DFT-PBEsol predicts that MgHgSeTe (space group Pmm2) has an E_f of -0.57 eV atom⁻¹. DFT-r2SCAN predicts that ZrNb2TaSi8 (zirconium niobium tantalum silicide) (space group C222) has an E_f of -0.48 eV atom⁻¹. PBE+U predicts that Eu4PdZn12 intermetallic (space group Im-3m) has an E_f of -0.19 eV atom⁻¹. DFT-r2SCAN gives NaAuRe2O8 (space group I-4) an E_f of -1.54 eV atom⁻¹. DFT-PBEsol predicts that In2S2Te (space group I4/mmm) has an E_f of -0.12 eV atom⁻¹. DFT-r2SCAN predicts that PbSi7C8 (space group P3m1) has an E_f of -0.01 eV atom⁻¹. WC predicts that Rb3Y2P3 (rubidium yttrium phosphide) (space group R-3m) (remark: doubtful: it includes the strain energy of another functional's geometry) has an E_f of -0.45 eV atom⁻¹. rSCAN gives In2GaAs3 (indium gallium arsenide) (space group Cc) (remark: doubtful: it includes the strain energy of another functional's geometry) an E_f of -0.40 eV atom⁻¹. DFT-r2SCAN gives GaB3N2As2 (space group Pmm2) (remark: doubtful: it includes the strain energy of another functional's geometry) an E_f of 0.09 eV atom⁻¹. optB88-vdW gives W2MoReTe8 (tungsten molybdenum rhenium telluride) (space group Pm) (remark: doubtful: it includes the strain energy of another functional's geometry) an E_f of -0.06 eV atom⁻¹. r2SCAN+D3(BJ) gives Ga2AlAs3 (space group P3m1) an E_f of -0.50 eV atom⁻¹. SevenNet-0 (machine-learned potential) predicts that ThSbS (space group P4/nmm) has an E_f of -1.39 eV atom⁻¹.